{"formula": "Cd3Hg2Te5", "sg": "Cm", "case": "neutral Hg vacancy (site 1 of 2), 30-atom cell, from the pure elements", "xc": "DFT-HSE06", "remark": "doubtful: it includes the strain energy of another functional's geometry", "formation energy [eV]": 2.68}
{"formula": "(110)-oriented GaPdZr₂ surface", "sg": "P4/mmm", "case": "10.7 Å slab", "xc": "r²SCAN+SOC", "DOS within ~0.2 eV of E_F [states/eV per atom]": 0.754}
{"formula": "(10-11)-oriented Ni₃Rh₂ surface", "sg": "R-3m", "case": "8.9 Å slab", "xc": "DFT-HSE06", "remark": "doubtful: it includes the strain energy of another functional's geometry", "surface energy [J/m²]": 2.12}
{"formula": "Al₂NP", "sg": "Pmn2₁", "xc": "DFT-r2SCAN", "lattice constant a [angstrom]": 3.423, "cell parameter along the b axis [angstrom]": 6.171, "c-axis lattice parameter [angstrom]": 5.534, "crystallographic density D_x [g/cc]": 2.811, "average distance from each atom to its closest neighbor [angstrom]": 2.016, "average nearest-neighbor distance around P (CN = 4) [angstrom]": 2.300}
{"formula": "Au2Cu3Al2", "case": "(001) film, about 13 Å thick (on the ordered crystal's own axes)", "xc": "BLYP", "E_vac − E_F [eV]": 3.73}
{"formula": "(101)-oriented CSb₂Ti₆ surface", "sg": "Fm-3m", "case": "14.3 Å slab", "xc": "HISS", "remark": "doubtful: it includes the strain energy of another functional's geometry", "surface energy [J/m²]": 1.43}
{"formula": "GaAl4P4As", "sg": "Cm", "case": "(010) surface, 5.8 Å film", "xc": "WC", "ionization potential (IP) [eV]": 5.35}
{"formula": "3R-GaSe", "case": "Co_Se center (site 2 of 2), 1 out of 14", "xc": "r²SCAN+D3(BJ)", "total magnetic moment per cell [Bohr magnetons]": 1, "maximum local spin moment [Bohr magnetons]": 1.558}
{"formula": "(010)-oriented Mg₅O₆V surface", "sg": "C2/m", "case": "9.0 Å slab", "xc": "r²SCAN+D3(BJ)-ATM", "remark": "doubtful", "net magnetization [μB/atom]": 0.25}
{"formula": "(110)-oriented AlCoCuTa surface", "sg": "P4mm", "case": "8.0 Å slab", "xc": "DFT-r2SCAN", "DOS within ~0.2 eV of E_F [states/eV per atom]": 0.667}
{"formula": "SrSnS2F", "sg": "P4/nmm", "xc": "DFT-PBEsol", "DOS within ~0.4 eV of E_F [states/eV per atom]": 0.209}
{"formula": "Hg₄Se₃Te₃Zn₂", "sg": "Pm", "case": "As_Se center (site 1 of 3), 1 out of 6", "xc": "DFT-PBEsol", "computed electronic gap between occupied and empty levels [eV]": 0.000}
{"formula": "MgHgZn2Te4", "sg": "I-4", "case": "B substituting for Zn (site 1 of 2), 1 in 8", "xc": "DFT-PBEsol", "remark": "doubtful", "substitutional energy [eV]": 2.58}
{"formula": "L12 InNi₃", "xc": "HSEsol", "DOS within ~0.4 eV of E_F [states/eV per atom]": 0.310, "near-E_F spin polarization [%]": -9.28, "maximum local spin moment [Bohr magnetons]": 0.543}
{"formula": "(010)-oriented N₃WY surface", "sg": "Pmc2₁", "case": "5.9 Å slab", "xc": "TASK", "ionization potential (IP) [eV]": 5.29}
{"formula": "(11-20)-oriented AlInO₃ surface", "sg": "R3c", "case": "10.3 Å slab", "xc": "HISS", "EA [eV]": 3.79}